Ba2MnI6 (space group P21/c) by r2SCAN+U+rVV10 -> shear modulus 9 GPa, Young's modulus 24 GPa
InGd (space group No. 123) by r2SCAN meta-GGA -> shear modulus 23 GPa, Young's modulus 60 GPa
BiPd₂Ca₂ (space group No. 71) by r2SCAN meta-GGA -> shear modulus 21 GPa, Young's modulus 57 GPa
Al₁₄Ca₁₃ (space group No. 12) by r2SCAN meta-GGA -> shear modulus 29 GPa, Young's modulus 71 GPa
MgKAsO₄ (space group No. 148) by r2SCAN meta-GGA -> shear modulus 33 GPa, Young's modulus 84 GPa
Nb3Be3B (space group Cmcm) by r2SCAN meta-GGA -> shear modulus 145 GPa, Young's modulus 346 GPa
AlBaH₅ (space group No. 31) by r2SCAN meta-GGA -> shear modulus 17 GPa, Young's modulus 41 GPa
PbRb₂O₃ (space group No. 36) by r2SCAN+rVV10 -> shear modulus 18 GPa, Young's modulus 48 GPa
chalcopyrite copper aluminum disulfide by r2SCAN meta-GGA -> shear modulus 38 GPa, Young's modulus 100 GPa
In₂ZnCu₂S₅ (space group No. 20) by r2SCAN meta-GGA -> shear modulus 29 GPa, Young's modulus 77 GPa
Cu₄Ni₃Hf₂ (space group No. 12) by r2SCAN meta-GGA -> shear modulus 82 GPa, Young's modulus 212 GPa
Co₇AgGe₈Te₈ (space group No. 1) by r2SCAN meta-GGA -> shear modulus 58 GPa, Young's modulus 145 GPa
GaAgY (space group No. 12) by r2SCAN meta-GGA -> shear modulus 43 GPa, Young's modulus 111 GPa
VSi₁₇N₂₄ (space group No. 6) by r2SCAN meta-GGA -> shear modulus 121 GPa, Young's modulus 313 GPa
Ta₃NaO₈ (space group No. 72) by r2SCAN meta-GGA -> shear modulus 88 GPa, Young's modulus 232 GPa
Ca3Ni4B4N3 (space group I4/mmm) by r2SCAN meta-GGA -> shear modulus 84 GPa, Young's modulus 212 GPa